Simulation summary

According to r²SCAN, orthorhombic Co4Zr3Ge4 [Immm, orthorhombic] has a density of 8.04 g/cm³, an energy above competing phases of -2 meV/atom, a cohesive energy of 5.27 eV/atom and a states at Fermi level of 0.62 per eV per atom.
According to r2SCAN+rVV10, Bi2Ge3S6 [R3m] has a density of 5.45 g/cm³, an energy above competing phases of 130 meV/atom, a cohesive energy of 3.49 eV/atom and a states at Fermi level of 0.16 per eV per atom.
At the r²SCAN level, monoclinic SrGe4O9 [C2, monoclinic] shows a density of 4.94 g/cm³ and a cohesive energy of 5.14 eV/atom.
At the r2SCAN+U level, orthorhombic V4O9 [Pnma, orthorhombic] shows a density of 3.82 g/cm³, an energy above competing phases of 9 meV/atom and a states at Fermi level of 0.10 per eV per atom. When V4O9 (Pnma) is measured, the density is 3.77 g/cm³ (orthorhombic, X-ray density).
At the r²SCAN level, monoclinic GeSi2O6 [C2/c, monoclinic] shows a density of 3.83 g/cm³, an energy above competing phases of 75 meV/atom and a cohesive energy of 5.91 eV/atom.
According to r²SCAN, orthorhombic ZnRhLa [Pnma, orthorhombic] has a density of 8.25 g/cm³, an energy above competing phases of -16 meV/atom, a cohesive energy of 4.32 eV/atom and a states at Fermi level of 0.52 per eV per atom.
At the r²SCAN level, orthorhombic YBO3 [Pnma, orthorhombic] shows a density of 4.09 g/cm³, an energy above competing phases of 44 meV/atom and a cohesive energy of 7.10 eV/atom.
According to r²SCAN, hexagonal ZnS has a density of 4.13 g/cm³ and a cohesive energy of 3.19 eV/atom. Experiment gives it a density of 4.09 g/cm³ (wurtzite 2H, X-ray density). Experiment gives ZnS (phase not stated) a cohesive energy of 3.16 eV per atom.
At the r2SCAN+U level, rhombohedral ZrMnO3 [R-3, rhombohedral] shows a density of 5.23 g/cm³ and an energy above competing phases of 40 meV/atom.
According to r²SCAN, YTiO3F [C2/m] has a density of 4.16 g/cm³, an energy above competing phases of 38 meV/atom and a cohesive energy of 6.78 eV/atom.
At the r²SCAN level, orthorhombic Ba2SiS4 [Pnma, orthorhombic] shows a density of 3.85 g/cm³, an energy above competing phases of 8 meV/atom and a cohesive energy of 4.81 eV/atom. In experiments on it, the density is 3.936 g/cm³ (orthorhombic, single crystal, X-ray density).
According to r2SCAN+rVV10, triclinic MnAg8Sb7S8 [P1, triclinic] has a density of 5.83 g/cm³, an energy above competing phases of 143 meV/atom and a cohesive energy of 3.15 eV/atom.
At the r²SCAN level, tetragonal AlCuFe [P4/nmm, tetragonal] shows a density of 6.57 g/cm³, an energy above competing phases of 26 meV/atom, a cohesive energy of 4.25 eV/atom and a states at Fermi level of 0.45 per eV per atom.
At the r2SCAN+U level, monoclinic MnNi3Li2O6 [C2, monoclinic] shows a density of 5.38 g/cm³ and an energy above competing phases of 14 meV/atom.
At the vdW-DF-cx level, Ca18ScGa17Se18S27 [P3m1] shows a density of 3.61 g/cm³ and an energy above competing phases of 48 meV/atom.
At the r2SCAN+rVV10 level, tetragonal La4AsTe7 [P-4m2, tetragonal] shows a density of 6.83 g/cm³, an energy above competing phases of 12 meV/atom, a cohesive energy of 4.73 eV/atom and a states at Fermi level of 0.15 per eV per atom.
At the r²SCAN level, NiCu8 [I4/mmm] shows a density of 9.26 g/cm³, an energy above competing phases of 7 meV/atom, a cohesive energy of 3.97 eV/atom and a states at Fermi level of 0.31 per eV per atom.
According to r2SCAN+rVV10, monoclinic ordered Sc2Se2.5S0.5 [C2/m, monoclinic] has a density of 4.31 g/cm³, an energy above competing phases of 90 meV/atom, a cohesive energy of 5.27 eV/atom and a states at Fermi level of 0.06 per eV per atom.
According to r²SCAN, monoclinic CoPr3C4 [C2/m, monoclinic] has a density of 6.68 g/cm³, an energy above competing phases of 8 meV/atom and a states at Fermi level of 0.17 per eV per atom.
According to GGA-PBEsol, hexagonal AlSc3 [P6_3/mmc, hexagonal] has a density of 3.20 g/cm³, an energy above competing phases of -11 meV/atom and a states at Fermi level of 1.49 per eV per atom.
According to r²SCAN, monoclinic ordered In0.125Al0.875N [Cm, monoclinic] has a density of 3.92 g/cm³, an energy above competing phases of 46 meV/atom and a cohesive energy of 5.51 eV/atom.
According to r²SCAN, LiHfS2 [R3m] has a density of 5.80 g/cm³, an energy above competing phases of 75 meV/atom, a cohesive energy of 5.11 eV/atom and a states at Fermi level of 0.31 per eV per atom.
At the r²SCAN level, tetragonal Co4Fe3Si [I-4m2, tetragonal] shows a density of 8.03 g/cm³, an energy above competing phases of 155 meV/atom, a cohesive energy of 4.86 eV/atom and a states at Fermi level of 0.57 per eV per atom.
At the r2SCAN+rVV10 level, rhombohedral SmK3Cl6 [R3, rhombohedral] shows a density of 2.46 g/cm³ and an energy above competing phases of 54 meV/atom.